r2SCAN predicts that an O atom (bonded to 2 In, 1 Ga and 1 Zn; 3.00 Å from the defect) at an O vacancy holding two H (charge 0; as two H on metals; the missing O was bonded to 2 In, 1 Ga and 1 Zn; nearest metals Zn at 2.0 Å, Ga at 2.4 Å, In at 2.5 Å, In at 2.5 Å and Ga at 3.3 Å) in low-density amorphous InGaZnO4 (4.75 g/cm³) (remark: not checked against measurements; a learned potential made the glass; with the core hole its sign may differ) has an initial-state contribution to the O 1s binding energy shift from the average over O atoms in the defect-free film of 0.05 eV and a change in the atom's initial-state O 1s binding energy on introducing the defect of 0.09 eV.

r2SCAN predicts that an O atom (bonded to 1 In and 2 Ga; 3.18 Å from the defect) at an O vacancy (charge 0; the missing O was bonded to 1 In and 2 Ga; nearest metals Ga at 1.6 Å, Ga at 1.9 Å, In at 2.0 Å, Ga at 3.2 Å and In at 3.2 Å) in non-crystalline In-Ga oxide of metal composition In:Ga = 3:1 (remark: not checked against measurements; a learned potential made the glass; with the core hole its sign may differ) has an initial-state contribution to the O 1s binding energy shift from the average over O atoms in the defect-free film of 0.43 eV and a change in the atom's initial-state O 1s binding energy on introducing the defect of 0.01 eV.

r2SCAN gives an O atom (bonded to 1 In and 2 Zn; 3.48 Å from the defect) at an O vacancy holding two H (charge +2; as one H on metal and a hydroxyl; the missing O was bonded to 3 In; nearest metals In at 2.0 Å, In at 2.2 Å, In at 2.2 Å, Ga at 3.0 Å and Zn at 3.1 Å) in a-In–Ga–Zn–O with cation ratio In:Ga:Zn = 4:2:3 (remark: not checked against measurements; a learned potential made the glass; without the cell's charged background, about 0.2 eV higher per unit of positive charge; with the core hole its sign may differ) an initial-state contribution to the O 1s binding energy shift from the average over O atoms in the defect-free film of 0.06 eV and a change in the atom's initial-state O 1s binding energy on introducing the defect of 0.25 eV.

r2SCAN gives an O atom (bonded to 4 Zn; 3.61 Å from the defect) at interstitial H (charge -1; as H on metal; nearest metals Zn at 1.7 Å, Zn at 1.7 Å, Zn at 2.5 Å, Zn at 2.7 Å and Zn at 2.8 Å) in amorphous In-Zn oxide (In:Zn = 1:3) (remark: not checked against measurements; a learned potential made the glass; usually not the lowest form at this charge; without the cell's charged background, about 0.2 eV higher per unit of positive charge; with the core hole its sign may differ) an initial-state contribution to the O 1s binding energy shift from the average over O atoms in the defect-free film of -0.01 eV and a change in the atom's initial-state O 1s binding energy on introducing the defect of -0.19 eV.

r2SCAN predicts that an O atom (bonded to 1 In, 1 Ga and 2 Zn; 2.49 Å from the defect) at interstitial H (charge -1; as a hydroxyl; nearest metals Zn at 2.3 Å, Zn at 2.4 Å, In at 2.5 Å, Ga at 2.6 Å and Ga at 2.8 Å) in a-In–Ga–Zn–O with cation ratio In:Ga:Zn = 1:1:2 (remark: not checked against measurements; a learned potential made the glass; it may ionize in a larger cell; metals trap two of the electrons, and in HSE06 such forms are almost never as stable as charge +1; without the cell's charged background, about 0.2 eV higher per unit of positive charge; with the core hole its sign may differ) has an initial-state contribution to the O 1s binding energy shift from the average over O atoms in the defect-free film of -0.26 eV and a change in the atom's initial-state O 1s binding energy on introducing the defect of -0.41 eV.

r2SCAN gives an O atom (bonded to 1 In and 3 Zn; 3.89 Å from the defect) at an O vacancy (charge +2; the missing O was bonded to 2 In and 2 Zn; nearest metals In at 2.5 Å, Zn at 2.6 Å, Zn at 2.6 Å, Zn at 2.6 Å and In at 2.7 Å) in amorphous In-Ga-Zn oxide (In:Ga:Zn = 5:1:6) (remark: not checked against measurements; a learned potential made the glass; without the cell's charged background, about 0.2 eV higher per unit of positive charge; with the core hole its sign may differ) an initial-state contribution to the O 1s binding energy shift from the average over O atoms in the defect-free film of 0.52 eV and a change in the atom's initial-state O 1s binding energy on introducing the defect of 0.36 eV.

r2SCAN predicts that an O atom (bonded to 3 Ga; 3.16 Å from the defect) at an O vacancy holding two H (charge +2; as one H on metal and a hydroxyl; the missing O was bonded to 3 Ga; nearest metals Ga at 1.8 Å, Ga at 1.9 Å, Ga at 2.2 Å, Ga at 2.8 Å and Ga at 2.9 Å) in glassy Ga2O3 (remark: not checked against measurements; a learned potential made the glass; without the cell's charged background, about 0.2 eV higher per unit of positive charge; with the core hole its sign may differ) has an initial-state contribution to the O 1s binding energy shift from the average over O atoms in the defect-free film of 0.15 eV and a change in the atom's initial-state O 1s binding energy on introducing the defect of 0.02 eV.

r2SCAN predicts that an O atom (bonded to 2 In and 1 Zn; 3.16 Å from the defect) at interstitial H (charge +1; as a hydroxyl; nearest metals Zn at 2.4 Å, In at 2.5 Å, Zn at 2.6 Å, In at 2.6 Å and In at 2.7 Å) in non-crystalline In-Zn oxide of metal composition In:Zn = 1:1 (remark: not checked against measurements; a learned potential made the glass; without the cell's charged background, about 0.2 eV higher per unit of positive charge; with the core hole its sign may differ) has an initial-state contribution to the O 1s binding energy shift from the average over O atoms in the defect-free film of -0.53 eV and a change in the atom's initial-state O 1s binding energy on introducing the defect of 0.00 eV.

r2SCAN gives an O atom (bonded to 3 In; to 4 In without the defect; 1.74 Å from the defect) at an O vacancy (charge +2; the missing O was bonded to 3 In; nearest metals In at 2.2 Å, In at 2.2 Å, In at 2.7 Å, In at 3.4 Å and In at 3.6 Å) in a-In–Ga–Zn–O with cation ratio In:Ga:Zn = 3:1:1 (remark: not checked against measurements; a learned potential made the glass; includes a lasting rearrangement of the glass; without the cell's charged background, about 0.2 eV higher per unit of positive charge; with the core hole its sign may differ) an initial-state contribution to the O 1s binding energy shift from the average over O atoms in the defect-free film of 0.02 eV and a change in the atom's initial-state O 1s binding energy on introducing the defect of 0.28 eV.

r2SCAN gives an O atom (bonded to 4 In; 2.94 Å from the defect) at an O vacancy holding one H (charge -1; as H on metal; the missing O was bonded to 3 In; nearest metals In at 2.1 Å, In at 2.2 Å, In at 2.4 Å, Ga at 2.9 Å and In at 3.5 Å) in amorphous In-Ga-Zn oxide (In:Ga:Zn = 10:1:1) (remark: not checked against measurements; a learned potential made the glass; it may ionize in a larger cell; metals trap two of the electrons, and in HSE06 such forms are almost never as stable as charge +1; includes a lasting rearrangement of the glass; without the cell's charged background, about 0.2 eV higher per unit of positive charge; with the core hole its sign may differ) an initial-state contribution to the O 1s binding energy shift from the average over O atoms in the defect-free film of 0.05 eV and a change in the atom's initial-state O 1s binding energy on introducing the defect of 0.10 eV.

r2SCAN predicts that an O atom (bonded to 2 Ga and 1 Zn; 2.75 Å from the defect) (the lower in shift of 2 such) at interstitial H (charge -1; as H on metal; nearest metals Ga at 1.6 Å, Zn at 1.8 Å, Ga at 2.9 Å, Ga at 3.2 Å and Zn at 3.2 Å) in non-crystalline Ga-Zn oxide of metal composition Ga:Zn = 2:1 (remark: not checked against measurements; a learned potential made the glass; usually not the lowest form at this charge; includes a lasting rearrangement of the glass; without the cell's charged background, about 0.2 eV higher per unit of positive charge; with the core hole its sign may differ) has an initial-state contribution to the O 1s binding energy shift from the average over O atoms in the defect-free film of -0.20 eV and a change in the atom's initial-state O 1s binding energy on introducing the defect of -0.15 eV.

r2SCAN predicts that an O atom (bonded to 1 In and 3 Zn; to 1 In and 2 Zn without the defect; 3.98 Å from the defect) at interstitial H (charge +1; as a hydroxyl; nearest metals Zn at 2.3 Å, In at 2.6 Å, In at 2.7 Å, In at 2.8 Å and In at 2.9 Å) in a-In–Ga–Zn–O with cation ratio In:Ga:Zn = 5:1:3 (remark: not checked against measurements; a learned potential made the glass; without the cell's charged background, about 0.2 eV higher per unit of positive charge; with the core hole its sign may differ) has an initial-state contribution to the O 1s binding energy shift from the average over O atoms in the defect-free film of -0.40 eV and a change in the atom's initial-state O 1s binding energy on introducing the defect of 0.18 eV.